Computed values

Compound & Symmetry & Case & Theory & Remark & Surface energy [J/m²] & experimental value \\
\hline
Ti & Fm-3m & (111) surface, 19.0 Å film & revPBE & doubtful: it includes the strain energy of another functional's geometry & 1.77 & Ti (phase not stated): mean surface energy = 1.69 J/m² (solid-vapor, at the melting point) \\
β-gallium oxide(100) surface & No. 12 & 18.2 Å thin film & MACE-MPA-0+D3(BJ) (machine-learned potential) & - & 0.73 & - \\